Simulation summary

In substituting for one Rh atom at a depth of 4.0 Å in Rh(110) / RPBE on rescaled rev-vdW-DF2 geometries (remark: the same calculation in rev-vdW-DF2 missed its lab check on pure metals) / substitution energy (In taken from gaseous InH3 minus 3/2 H2, Rh returned to solid Rh) -1.98 eV / segregation energy (from the like site 5.2 Å deep, negative if this site is favored) -0.09 eV
B in place of one Si atom 5.4 Å below the Si-terminated C49-TiSi2(021) surface, axes a < c < b / r2SCAN+rVV10 on rescaled rev-vdW-DF2 geometries (remark: the same calculation in rev-vdW-DF2 missed its lab check on pure metals; the real surface would probably be partly covered by its own adatoms) / substitution energy (B taken from gaseous BH3 minus 3/2 H2, Si returned to solid Si) -0.56 eV